crystal, symmetry, system, theory, remark, result
Rh3In, "I4/mmm, no. 139", "(1 0 0) slab, 7.9 Å thick film", MS0, -, calculated band gap 0.00 eV
Ta2Sn3Se10, "P-3m1, no. 164", "neutral Li in an interstitial position (Li_i), 45-atom supercell, elemental reference states", PET-OMat-S (machine-learned potential), doubtful: it includes the strain energy of another functional's geometry, defect formation energy -1.44 eV